Computed values

SevenNet-0 (machine-learned potential) predicts that a neutral vacancy on the O sublattice (V_O) (site 10 of 14) in alpha-Y2Si2O7 (#2) (44-site supercell, all Δμ = 0 relative to the elemental phases) has a formation energy of 6.2 eV.